C on Si's site near the interface of nitrided SiO2 on 4H-SiC(11-20), 2.3 Å into the 4H-SiC from interface 2, at a site bonded to 3 C + 1 N, Fermi level at the VBM of 4H-SiC, against graphite and Si by r2SCAN (remark: one site in one model; not checked against measurements) → formation energy (q = +1) 5.18 eV, formation energy (q = 0) 4.65 eV, formation energy (q = -1) 7.33 eV, formation energy (q = -2) 10.31 eV
H interstitial near the amorphous Al₂O₃/amorphous SiO₂ interface, 1.5 Å into the amorphous SiO2 from interface 2, bonded to 1 O at charge +1, bonded to 1 Al at charge -1, Fermi level at the VBM of amorphous Al2O3, against H2 molecules by r2SCAN (remark: one site in one model; not checked against measurements) → formation energy (q = +1) -2.40 eV, formation energy (q = -1) 3.71 eV